[r2SCAN+rVV10] Y₃IrO₆ (R-3): shear modulus = 57 GPa, Young's modulus = 152 GPa